We ran PET-OMAD-S+D3(BJ) (machine-learned potential) on ordered AlSb0.25As0.75 (space group P21, monoclinic) and found that its polycrystalline longitudinal sound velocity is 5.067 km/s, its transverse acoustic velocity v_T in polycrystalline form is 2.820 km/s and its Debye temperature from elastic wave velocities is 336.7 K.
When CaCo3ZnAl (space group P2/m, monoclinic) is calculated with GGA-PBEsol, the polycrystalline longitudinal sound velocity is 5.679 km/s, the transverse acoustic velocity v_T in polycrystalline form is 3.180 km/s and the Debye temperature from elastic wave velocities is 431.4 K.
When Rh3MgIn2 (space group P-3m1, trigonal) is calculated with GGA-PBEsol, the polycrystalline longitudinal sound velocity is 5.199 km/s, the transverse acoustic velocity v_T in polycrystalline form is 2.816 km/s and the Debye temperature from elastic wave velocities is 373.8 K.
We ran GGA-PBEsol on AgCd2GaSe3S (space group Cm, monoclinic) and found that its polycrystalline longitudinal sound velocity is 3.836 km/s, its transverse acoustic velocity v_T in polycrystalline form is 1.781 km/s and its Debye temperature from elastic wave velocities is 203.5 K.
When NaCdAs (space group F-43m, cubic) is calculated with SOGGA, the polycrystalline longitudinal sound velocity is 3.979 km/s, the transverse acoustic velocity v_T in polycrystalline form is 2.261 km/s and the Debye temperature from elastic wave velocities is 264.0 K.
When YLu3B4 (space group Cm, monoclinic) is calculated with GGA-PBEsol, the polycrystalline longitudinal sound velocity is 4.345 km/s, the transverse acoustic velocity v_T in polycrystalline form is 2.675 km/s and the Debye temperature from elastic wave velocities is 345.6 K.
We ran GGA-PBEsol on Fe6Al3VSi2 (space group Cmmm, orthorhombic) and found that its polycrystalline longitudinal sound velocity is 7.918 km/s, its transverse acoustic velocity v_T in polycrystalline form is 4.586 km/s and its Debye temperature from elastic wave velocities is 683.0 K.
When Na2O (space group Fm-3m, cubic) is calculated with PET-OMAD-S (machine-learned potential), the polycrystalline longitudinal sound velocity is 6.061 km/s, the transverse acoustic velocity v_T in polycrystalline form is 3.512 km/s and the Debye temperature from elastic wave velocities is 479.4 K.